{"compound": "ordered Mg0.5Zn0.5Se", "space_group": "P-4m2, no. 115", "system": "Mn dopant on a Zn site (Mn_Zn), alloy with ordered site occupancies", "method": "r²SCAN+rVV10", "Bader charge of the Mn atom in charge state +1 [e]": 1.17, "Bader charge of the Mn atom in charge state 0 [e]": 1.14}
{"compound": "molybdenum mononitride", "space_group": "Pnma, no. 62", "system": "one F atom captured by the Mo monovacancy, F surrounded by 2 Mo and 3 N, with matrix N pushed off the regular sites", "method": "PBEsol on rescaled r²SCAN geometries", "remark": "not checked against measurements", "binding energy of interstitial fluorine to the vacancy excluding ZPE (positive for attraction) [eV]": 2.50, "zero-point-corrected vacancy binding energy E_bind of interstitial F (ZPE from r2SCAN, positive when binding is favorable) [eV]": 2.52}
{"compound": "Si0.5Ge0.5(100) with Si–OH and Ge–H on every dimer, alternating sides along the dimer row", "system": "N atom (bonded to 2 C and Hf, and to Si of the surface) of intact adsorbed Hf(NMe2)4, adsorbed at a surface density of 0.82 × 10¹⁴ per cm²", "method": "HSE06 ΔSCF on r²SCAN+rVV10 geometries", "remark": "its lab check passed, but had no case like this; one random arrangement of the alloy; at best metastable, as a reacted form is lower", "N 1s core ionization energy (relative to the vacuum level of the surface with no adsorbate, calibrated using one experimental peak) [eV]": 403.60}
{"compound": "otherwise clean Si(111)-2×2 with adatoms", "system": "reaction I* + H* → HI(g) (recombinative desorption) at an adatom and the nearest rest atom (Si-I and Si-H), 1.54 nm² cell", "method": "RPBE//r²SCAN+rVV10", "remark": "not checked against measurements", "reaction energy including product desorption [eV]": 2.26}
{"compound": "TS1 for aqueous NH3-assisted Si–O hydrolysis of the SiO2 model cluster Si(OSiH3)3-OSiH3", "system": "3 further explicit waters, etchant at 1 mol/L, associative path; at this point: Si-O forms and H transfer", "method": "B3LYP-D4/C-PCM", "length of the Si–O bond to the leaving group [Å]": 1.629, "magnitude of the imaginary wavenumber [1/cm]": 111, "forming Si–O bond distance [Å]": 2.223, "bond angle between the attacking and departing groups [deg]": 81}
{"compound": "cyclo[CH2CH2CHCHCH] species on Si-terminated ZrSi2(021) (indexed in the c < a < b cell)", "method": "rev-vdW-DF2", "net Bader charge of the adsorbate [e]": -0.67, "work function change upon adsorption at one adsorbate per 0.92 nm² [eV]": -0.71, "maximum harmonic vibrational wavenumber of the adsorbate [1/cm]": 3109}
{"compound": "(101) face of alpha-cristobalite SiO2 carrying 4.9 hydroxyls per square nanometre as single silanols", "system": "C atom (in C8H17N2Ni; bonded to H, N and 2 C; C-N 1.46 Å, C-C 1.52 to 1.53 Å) of the adsorbed product of the step O-H* + Ni(iPr-amd)2 → O-Ni(iPr-amd)* + HiPr-amd (iPr-amd = N,N'-diisopropylacetamidinato), adsorbed at a surface density of 0.61 × 10¹⁴ per cm²", "method": "PBEsol ΔSCF on r²SCAN+rVV10 geometries", "remark": "not checked against measurements; the product may have lower forms", "C 1s core-level shift with respect to C bound to 4 H atoms in gaseous CH4 [eV]": 1.02}
{"compound": "an extra Au atom in amorphous Ti35Al15N50", "system": "relaxed from the largest voids, mean over sites", "method": "DFT (r2SCAN)", "remark": "this method missed its lab check; a learned potential made the glass; other atoms move most in some hops; the glass settled further at some sites; single hops understate the barrier to diffusion", "Em of the easiest single hop [eV]": 2.50, "solution energy at the easiest hop's saddle against bulk Au [eV]": 3.48}
{"compound": "ZB indium phosphide", "system": "vacancy-Si pair (V_P–Si_In), charge +1, spin 1/2, about Cs symmetry, nucleus: P with 4 In at 2.55 to 2.57 Å, 6.28 Å from the atom with the most spin, mean of 2 alike", "method": "hybrid DFT (HSE06)", "remark": "the isotropic part lacks core polarization", "smallest-magnitude principal value of the ³¹P hyperfine tensor [MHz]": 26.0, "middle principal phosphorus-31 HFC value by magnitude [MHz]": 26.5, "³¹P A-tensor principal component of greatest magnitude [MHz]": 44.3}
{"compound": "the reaction Ru(acac)2(CO)2* → Ru(CH3C(O)CHC(CH2)O)(acac)(CO)2* + H* on Ru(0001) precovered with 5.0 O per nm²", "system": "1.59 nm² cell, acac: acetylacetonate", "method": "rev-vdW-DF2", "remark": "this method missed its lab check on clean surfaces' barriers", "reaction barrier measured from the adsorbed reactant [eV]": 0.07, "transition-state energy relative to that on the clean surface, both referenced to the gas phase [eV]": 0.35}
{"compound": "a-InGaZnO (In:Ga:Zn = 1:2:1)", "system": "In atom (bonded to 6 O at 2.12 to 2.30 Å), non-defective cell, melt-quench realization 6", "method": "LAK on r²SCAN geometries", "remark": "such values missed their lab check, which had only other elements; a learned potential made the glass; the sign means little, as η is near 1", "quadrupole coupling constant C_Q of ¹¹⁵In [MHz]": 183}
{"compound": "reaction Si3H8* → SiH3SiH2* + SiH3* on Si-terminated CoSi2(111) precovered with 6.3 CH2CHCH2 per nm²", "system": "A = 1.12 nm²", "method": "r²SCAN+rVV10//rev-vdW-DF2", "remark": "not checked against measurements; the surface itself rearranges; the layer rearranges into a higher form than its reference, and a lower one may exist; the search may have missed a lower arrangement of the layer", "reaction energy E_rxn, non-interacting separate adsorbates [eV]": 1.41}
{"compound": "β-Ga2O3", "space_group": "C2/m", "system": "Sb on Ga's site, on the Ga site with 6 O neighbours at a mean 2.00 Å, net spin 1 μB at charge +1 and 0 μB at charge 0", "method": "DD-r²SCAN", "remark": "one charge is never the lowest (negative U); the host also self-traps holes; such values missed their lab check", "vertical luminescence energy for valence-band hole capture, initial defect charge 0 [eV]": 2.75, "vertical absorption energy for exciting a valence band electron to the defect at charge +1 [eV]": 5.29}
{"compound": "a 4-atom Mg cluster on monolayer 1T-PtSe2", "system": "lowest heaped or upright form", "method": "r²SCAN+rVV10", "minimum Mg–Mg distance within the cluster [Å]": 2.96, "distance to the nearest surface Se atom [Å]": 2.63, "net Hirshfeld spin moment of the cluster [μB]": 0.1, "cluster/support interaction energy with the isolated cluster kept at its adsorbed geometry (positive for attraction) [eV]": 3.57}
{"compound": "bare wurtzite ZnO(10-10)", "system": "ordered monolayer of the amine C8H19N (R-NH2 → RNH2*, R = octyl), 3.98 molecules per nm², 2 per cell", "method": "rev-vdW-DF2", "remark": "this kind of calculation missed its lab check", "ML thickness (top atom of uncoated substrate to top atom of film, leaving out H) [Å]": 8.5}
{"compound": "gas-phase ligand exchange via proton transfer ReF6 + (CH3)3CNH2 → Re((CH3)3CNH)F5 + HF", "method": "ωB97M-V//ωB97X-D3(BJ)", "remark": "this method missed its lab check on activation energies; strong spin-orbit coupling is left out", "ΔH‡(298 K) relative to separated reactants on the doublet surface [kJ/mol]": 46.0}